First-principles data

Compound, Symmetry, Functional, Remark, Electron effective mass m* [m_e]
InBNP, R3m, SCAN+rVV10, doubtful: the gap is so narrow that the bands may be inverted, 0.15
K2CdFCl3, Immm, DFT-r2SCAN, -, 0.48
CsCuC2, P4/mmm, HISS+SOC, -, 0.48
Ti4IrRh3Sb4, P-43m, DFT-r2SCAN, -, 0.66
ordered YCuTe1.5S0.5, Cm, DFT-PBEsol, doubtful: the gap is so narrow that the bands may be inverted, 0.44
Mg2Zn3O5, Cm, DFT-r2SCAN, -, 0.28
ordered ZnS0.6Se0.2Te0.2, Imm2, DFT-r2SCAN, -, 0.17
HgSiPH, P3m1, r2SCAN+rVV10, -, 0.22